In₄SeS [#166] | DFT-PBEsol | volume: 25.4 Å³ per atom
Ga₃Al₂P₄As [#160], +1% (0001) biaxial strain | GFN1-xTB (tight binding) | volume: 22.6 Å³ per atom
HgB2C8N8 [P-3m1], at 1 GPa | rev-vdW-DF2 | volume: 15.8 Å³ per atom
RuAl₃ [#194], +2% (112̄0) biaxial strain | DFT-PBEsol | volume: 15.6 Å³ per atom